Within DFT-LDA, cubic LaAg$_4$In (F$\bar{4}$3m) is found to have a V/N of 20.0 Å³ per atom.

Within MACE-MPA-0 (machine-learned potential), SrGaScS4 (P4/nbm) is found to have a lowest zone-center optical phonon frequency (negative if imaginary) of 34.44 cm-1.

Within DFT-LDA, cubic SnGe (F$\bar{4}$3m) (under biaxial strain of -0.75% in the (110) plane) is found to have a density of states within about 0.2 eV of the Fermi energy of 0.039 states/eV per atom, a strain energy of 1.156 meV per atom and a direction-averaged in-plane stress σ$_{ip}$ (positive for tension) of -0.878 GPa.

orthorhombic Ti$_4$Bi$_2$Sb$_5$As (Amm2) (under biaxial strain of +2.4% in the (010) plane) was studied in hybrid DFT (HSE06), where its V/N equals 22.0 Å³ per atom.

Cd2Zn2S3Se (Cmm2) (+3.6% uniaxial strain along [010]) was studied in r2SCAN+D3(BJ), where its mean high-frequency relative permittivity equals 5.771 and its polarization-averaged long-wavelength refractive index equals 2.402.

Within optB88-vdW, trigonal Sr$_2$CdO$_3$ (P$\bar{3}$m1) is found to have a formation enthalpy of -2.61 eV per atom.

trigonal CaTlO$_6$I (P312) was studied in DFT (r2SCAN), where its static k value equals 11.5.

Within SevenNet-l3i5 (machine-learned potential), orthorhombic HfIrRhNi (Pmmm) is found to have a V/N of 14.9 Å³ per atom.

Within PET-MAD-S 1.6 (machine-learned potential), monoclinic In$_5$N$_2$PSbAs (Cm) (remark: without LO-TO splitting) is found to have a highest Γ-point phonon frequency of 486 cm-1.

Within SevenNet-0 (machine-learned potential), orthorhombic Ga$_3$AlAsSb$_3$ (Pmm2) is found to have a θ$_D$ from elastic constants of 209.8 K.

triclinic GaAsS3Se (P1, no. 1) was studied in M06-SX, where its computed bandgap equals 2.84 eV.

Within r2SCAN+D3(BJ)-ATM, orthorhombic SrYAgSe$_3$ (Cmcm) is found to have a formation enthalpy of -1.77 eV per atom.